Q: What does AM05 give for Mg14 O24 Si5 [No. 55] ((001) in-plane biaxial strain of +2%, no out-of-plane cell relaxation)?
A: The strain energy per atom is 8.568 meV per atom and the mean in-plane stress (negative in compression) is 6.569 GPa.

Task: estimate the PBEsol result for NaNbO3 [P4mm] (+1.8% shear strain between [001] and [110]).
Answer: strain energy per atom 0.255 meV per atom and shear component of the stress tensor 0.762 GPa

Task: estimate the PET-OMat-S+D3(BJ) (machine-learned potential) result for C14H12O8S4 [No. 2] (under uniaxial strain of +2.4% in the [100] direction).
Answer: strain energy per atom 0.153 meV per atom and axial stress under uniaxial loading (tensile positive) 0.205 GPa

Task: estimate the r2SCAN+rVV10 result for a nanosheet of Se1 Sn1 Te1 (both in-plane lattice constants changed by +2%).
Answer: strain energy per atom 5.579 meV per atom and mean in-plane stress (σ_xx + σ_yy)/2 (negative in compression) 2.111 N/m

Q: What does PET-OMAD-S (machine-learned potential) give for Ga4 Ti3 [No. 71] (under uniaxial strain of +2% in the [100] direction)?
A: The strain energy per atom is 1.953 meV per atom and the axial stress under uniaxial loading (tensile positive) is 1.996 GPa.

Q: What does PET-MAD-S 1.6 (machine-learned potential) give for 21R-SiC [R3m] (-2% uniaxial strain along [1-100])?
A: The strain energy per atom is 5.584 meV per atom and the axial stress under uniaxial loading (tensile positive) is -8.679 GPa.

Task: estimate the PET-MAD-S 1.6+D3(BJ) (machine-learned potential) result for O4 Ta1 Y1 [No. 36] (uniaxially strained by +3% along [001], zero transverse strain).
Answer: strain energy per atom 8.512 meV per atom and axial stress under uniaxial loading (tensile positive) 6.977 GPa

Q: What does rev-vdW-DF2 give for Bi2Se [P-3m1] (+1.5% shear strain between [11-20] and [1-100]) (remark: doubtful: the k-mesh, or the interpolation on it, may be too coarse)?
A: The strain energy per atom is 0.595 meV per atom and the shear component of the stress tensor is 0.383 GPa.